First-principles data

ωB97M-V/C-PCM//B3LYP-D4 predicts that the breaking of the Si-N bond of the SiN_x model cluster Si(NH2)2(OH)-NH2 by the HF/H3O⁺ pair in water (3 additional explicit water molecules, 1 M preassociated etchant, alternative associative pathway, not the lowest path found) (remark: this method missed its lab check; ωB97M-V's Si-N barriers are far below those from measured etch rates) has a Gibbs free energy barrier at 25 °C (largest rise from the reactants or any preceding minimum) of 42.2 kJ/mol. HSE06 ΔSCF on r²SCAN geometries predicts that S_C–V_C in 4H-SiC (space group P6_3mc) (4H polytype, charge 0, on the C site with 4 Si at 1.88 to 1.90 Å, atom: Si with 2 C at 2.20 to 2.21 Å, 3 Si at 2.28 to 2.45 Å and 1 S at 2.45 Å, 2.4 Å from the defect) (remark: such values missed their lab check; the frozen core may make Si's shifts 10 to 20% too large) has a silicon 2p core-electron binding energy minus its value at the same site in the defect-free lattice of -0.82 eV and a Si 2p core-level binding energy shift relative to the average over Si sites in the perfect crystal of -0.84 eV. HSE06 gives Al on Si's site next to N on O's site in ZrSiO4 (space group I41/amd) (charge +3, spin 1/2, about C1 symmetry, nucleus: Al with 4 O at 1.70 to 1.81 Å, part of the defect, 2.94 Å from the atom with the most spin) (remark: the isotropic part lacks core polarization) a smallest-magnitude principal component of A(²⁷Al) of 0.83 MHz, an intermediate-magnitude principal value of the ²⁷Al hyperfine tensor of -1.16 MHz and a largest-magnitude principal value of the ²⁷Al hyperfine tensor of -1.27 MHz. HSE06 on r²SCAN geometries predicts that an H on metal at an O vacancy holding one H (charge -1; with two electrons trapped on metals) in non-crystalline In–Ga–Zn oxide with [In]:[Ga]:[Zn] = 10:1:1 (remark: such values missed their lab check, which had only other elements; a learned potential made the glass; most sites may ionize in a larger cell; some sites aren't minima in HSE06; some sites include a lasting rearrangement of the glass; most sites are probably less stable than at charge +1) has an avg. absolute ²H QCC (C_Q, 23 sites) of 0.056 MHz, a minimum magnitude of the ²H quadrupolar coupling constant C_Q over 23 sites of 0.035 MHz, a highest absolute value of C_Q(²H) across 23 sites of 0.085 MHz, a 1σ variation over 23 sites in the unsigned ²H NMR quadrupolar coupling C_Q of 0.013 MHz, a size of the quadrupole coupling C_Q of ²H, mean over the 5 sites where it's bonded to 1 In of 0.056 MHz and a size of the quadrupole coupling C_Q of ²H, mean over the 12 sites where it's bonded to 2 In of 0.051 MHz. HSE06 ΔSCF on r²SCAN+rVV10 geometries predicts that a surface Hf atom (bonded to 3 O and 4 F, and to C of the adsorbate; 2.2 Å below the adsorbate-free surface's top heavy atom) beside intact adsorbed AlEt3 on fluorinated m-HfO2(-111) slab with 18.3 F atoms per nm² of surface (coverage 0.76 × 10¹⁴ cm⁻²) (remark: its lab check passed, but had no case like this; the surface is metastable, as it has a lower form; partly dissociated, with a bond stretched by over 18%; a bond of the surface opens; less sure, as electrons probably drifted into a level that the hole pulls down; less sure for a transition metal in a compound) has a Hf 4f7/2 CLS relative to the substrate component of 0.54 eV. ωB97M-V/SMD//B3LYP-D4 predicts that Ge–Si bond oxidation in Ge(SiH3)(OH)2-SiH3 (SiGe cluster model) by aqueous H2O2 (+6 explicit H₂O, c(etchant) = 1 mol/L, stepwise oxidation, alternative to the most favorable path found) (remark: this method missed its lab check; rough, as a constrained structure stands in for a saddle; ωB97M-V's barriers for Ge and SiGe are far above those from measured etch rates) has a Gibbs free energy barrier at 25 °C (largest rise from the reactants or any preceding minimum) of 82.3 kJ/mol. HISS gives Ca on Ga's site next to a vacancy of Ga in beta-Ga2O3 (space group C2/m) (on the Ga site with 4 O neighbours at a mean 1.84 Å and the Ga site with 6 O neighbours at a mean 2.00 Å, net spin 1 μB at charge +1 and 2 μB at charge 0) (remark: the same atoms are lower as another defect; the spin is unsure; may be a broken-symmetry spin state) a mass-weighted displacement ΔQ between charge states +1 and 0 of 2.73 amu^½ Å and a ΔR_max between charge states +1 and 0 of 0.21 angstrom. rev-vdW-DF2 gives the reaction Rh(MeCp)(chd)* + O* → Rh(cyclo[C(CH2)CHCHCHCH])(chd)* + OH* on Rh(100) (chd: 1,3-cyclohexadiene) (remark: this method missed its lab check; an adsorbed state has a lower form, perhaps behind a barrier) an activation energy Ea (reference: reactants adsorbed separately) of 0.73 eV. rev-vdW-DF2 predicts that one Al atom filling a monovacancy 1.5 Å beneath the W(100) surface (remark: this method missed its lab check on pure metals) has a reaction energy ΔE for host + Al(s) → Al-substituted host + W(s) of 0.41 eV and a segregation energy relative to the equivalent site 4.6 Å below the surface (negative if this site is favored) of -0.08 eV. optB88-vdW//rev-vdW-DF2 predicts that NiCl2* → NiCl* + Cl* on I-precovered, Si-terminated NiSi2(111) (6.1 I/nm²) (supercell area of 1.15 nm²) (remark: the same calculation in rev-vdW-DF2 missed its lab check on clean surfaces' barriers; any barrier to entering the layer is left out; further bonds break past the saddle) has a transition-state energy relative to the gas-phase reactant of -2.82 eV. PBEsol predicts that a single Ru adatom at an A step (with a square microfacet), with Co in every third site of its edge, of Ru(0001) (remark: the same calculation in r2SCAN+rVV10 missed its lab check on metal adatoms; functionals disagree on its spin; the added element's arrangement is assumed) has an adsorption energy at the step foot, relative to the free atom (negative = bound) of -7.364 eV. r²SCAN+rVV10 on rescaled r²SCAN geometries predicts that H trapped at a vacancy of Nb in NbSi2 (space group P6_222) (remark: not checked against measurements) has a log10 of the vacancy concentration per host atom required to trap 50% of the H at 100 °C of -7.8, a log10 of the vacancy concentration per host atom required to trap 50% of the H at 400 °C of -4.7 and a log10 of the vacancy concentration per host atom required to trap 50% of the H at 800 °C of -3.3. r²SCAN gives an O atom (bonded to 3 In and 1 Ga; 3.24 Å from the defect) at an O vacancy (charge +2; the missing O was bonded to 3 In; nearest metals In at 2.0 Å, In at 2.3 Å, In at 2.4 Å, Ga at 3.1 Å and Ga at 3.4 Å) in amorphous In-Ga-Zn oxide (In:Ga:Zn = 3:2:1) (remark: such values missed their lab check; a learned potential made the glass) a C_Q(¹⁷O) of 5.21 MHz and a ηQ of 0.29. r²SCAN on HSE06 geometries predicts that Al_Si–K_i in low quartz (SiO2) (charge +1, spin 1/2, about C1 symmetry, nucleus: O with 2 Si at 1.61 to 1.62 Å, 2.56 Å from the atom with the most spin) (remark: HSE06, which gave the structure, may spread the hole too far) has an oxygen-17 quadrupole coupling constant (QCC) of -4.59 MHz and a spin-up minus spin-down electron count in the atom's Voronoi cell of 0.070 electrons. HSE06 predicts that a Zr_Zn center in ZnMgO2 (space group Pmc2_1) (atomically ordered alloy, each species in equilibrium with its pure elemental phase) (remark: a hybrid suits this metal reservoir poorly; not checked against measurements) has a formation energy with the Fermi level at midgap of -4.88 eV, an energetically most favorable charge state, Fermi level halfway between VBM and CBM of 2 e and a ΔEf(q = +2) with the Fermi energy at the VBM of -8.75 eV. r²SCAN+rVV10 gives a free-standing α-PbO2-type (Pbcn) TiO2(100) slab with 6 cation layers (indexing cell 4.5 Å × 5.5 Å × 4.9 Å, H2O uptake of 1 per 27 Å² per side) (remark: the same calculation in HSE06 missed its lab check; sensitive to the arrangement of H; the k-mesh can miss a band edge) a bulk-referenced ionization potential (average of the two surfaces) of 7.42 eV. r²SCAN predicts that an O atom (bonded to 3 In and 1 Zn; 3.68 Å from the defect) at an O vacancy with one H 2.5 Å away (charge -1; as H on metal; the missing O was bonded to 4 In; the metals nearest to the vacant site are In at 1.6 Å, In at 1.9 Å, In at 2.4 Å, In at 2.6 Å and Zn at 3.6 Å) in a-InZnO (In:Zn = 2:1) (remark: not checked against measurements; a learned potential made the glass; it may ionize in a larger cell; metals trap two of the electrons, and in HSE06 such forms are almost never as stable as charge +1; without the cell's charged background, about 0.2 eV higher per unit of positive charge; with the core hole its sign may differ) has an initial-state chemical shift of the O 1s binding energy from its mean in the defect-free film of -0.27 eV and an initial-state O 1s core-level shift (CLS) from the same atom's binding energy in the pristine structure of -0.01 eV. LAK on r²SCAN geometries predicts that Zn2SnO4 (P4122) with Ce at 3.12% of the Zn positions and a dopant density of 7.7×10^20 cm^-3 (neutral dopant in a periodic supercell, site coordinated by 4 O, undoped r2SCAN lattice parameters, without SOC) (remark: not checked against measurements) has a theoretical Eg (undoped host) of 2.267 eV. r²SCAN gives Σ3 (112)[1-10] symmetric tilt grain-boundary diffusion of the substitutional Cu–vacancy pair, vacancy on Ru sites, in CsCl-type RuAl (remark: not checked against measurements; a path might leave an antisite behind) a ΔEm ([11-1]) of 2.96 eV, a migration barrier along the easiest direction, referenced to bulk of 0.08 eV and a migration barrier in the easiest direction minus the bulk's, plus the segregation energy of -0.21 eV. r²SCAN gives Mo hopping between interstitial positions in AlV2C (space group P6_3/mmc) a magnetic moment of the molybdenum atom in the minimum-energy configuration of 0 μB, a relaxation volume Ω_rel of the lowest-energy state of 18.3 Å³, a minimum Mo-Al distance in the ground state of 2.45 angstrom and a minimum Mo-V distance in the ground state of 2.62 angstrom. PBEsol predicts that cation-codoped polar orthorhombic HfO2 containing Ba (3.12% of cation sites) and Ta (6.25% of cation sites) (stress-free, single Hf29Ta2BaO64 special quasirandom structure, collective polarization reversal through the nonpolar tetragonal intermediate) (remark: the same calculation in r2SCAN+rVV10 missed its lab check; real films switch at far lower fields) has a homogeneous-switching coercive field from the path's steepest slope, forward of 14.7 MV/cm and an intrinsic switching field from the maximum slope of the energy path, backward of 14.7 MV/cm. HSE06 gives Ca_Al–Cl_O in α-Al2O3 (charge +1, spin 1/2, about C1 symmetry, nucleus: Ca with 7 O at 2.09 to 2.86 Å and 1 Cl at 2.51 Å, part of the defect, 4.0 Å from the atom with the most spin) (remark: the isotropic part lacks core polarization) a smallest-magnitude principal value of the ⁴³Ca hyperfine tensor of -9.10 MHz, an intermediate-magnitude principal value of the ⁴³Ca hyperfine tensor of -9.12 MHz and a ⁴³Ca hyperfine tensor eigenvalue of largest absolute value of -20.3 MHz. harmonic transition-state theory on r²SCAN+rVV10//rev-vdW-DF2 gives HCOOH(ads) → COOH(ads) + H(ads) on Ir(111) at a CO precoverage of 7.8 nm⁻² (supercell area of 1.03 nm²) (remark: the same calculation in rev-vdW-DF2 missed its lab check on clean surfaces' barriers; the layer rearranges into a higher form than its reference, and a lower one may exist; the saddle is mainly another motion than the bond's breaking) a log10(k1/s⁻¹), forward step, T = 200 °C of 4.9, a log10(k1/s⁻¹), forward step, T = 300 °C of 6.2, a log10(k1/s⁻¹), forward step, T = 400 °C of 7.1 and a log10 of the reverse rate constant in s⁻¹ at 300 °C, per site at unit coverages of 2.3. ωB97X-D3(BJ) predicts that the transition state for the insertion reaction HfF4 + SiHCl → Hf(SiHClF)F3 in the gas phase (singlet pathway, elementary step 2 of 2) has an imaginary frequency ν‡ (absolute value) of 85 cm-1 and a sum of Hirshfeld charges on the atoms of the first reactant of -0.07 e.